First-principles data

compound  symmetry  system  functional  remark  defect formation energy [eV]
GaAlAsSb  P3m1  neutral Al vacancy (next to 3 As and 1 Sb), 36-atom cell, from the pure elements  SOGGA  -  2.56
ordered Sn<sub>0.125</sub>Ge<sub>0.75</sub>Si<sub>0.125</sub>  R3  neutral Sn-site vacancy, 32 atoms per supercell, pure elements as reference  PET-MAD-S 1.6 (machine-learned potential)  -  1.96
MnRh<sub>2</sub>TeO<sub>8</sub>  P2/m  neutral O-site vacancy (next to 2 Rh and 1 Te), 24 atoms per supercell, pure elements as reference  DFT-r2SCAN  -  2.59
Ti<sub>12</sub>PtIn<sub>3</sub>  P4/mmm  neutral Ti-site vacancy (site 1 of 5), 32 atoms per supercell, pure elements as reference  DFT-HSE06  doubtful: it includes the strain energy of another functional's geometry  1.05
PbGe2Br6  R-3m  neutral Ge-on-Pb antisite, 36-atom cell, from the pure elements  vdW-DF-C09  doubtful: it includes the strain energy of another functional's geometry  0.94
Ca<sub>5</sub>Cu<sub>2</sub>In  Fmmm  neutral Ca-site vacancy (9-fold site), 32 atoms per supercell, pure elements as reference  DFT-HSE06  doubtful: it includes the strain energy of another functional's geometry  1.65
Ba<sub>2</sub>HgS<sub>3</sub>  Pnma  neutral S-site vacancy (site 2 of 3), 48 atoms per supercell, pure elements as reference  r²SCAN+SOC  doubtful: it includes the strain energy of another functional's geometry  2.13
Mg<sub>4</sub>CdZnO<sub>6</sub>  C2/m  neutral Zn-site vacancy, 48 atoms per supercell, pure elements as reference  DFT-HSE06  doubtful: it includes the strain energy of another functional's geometry  6.30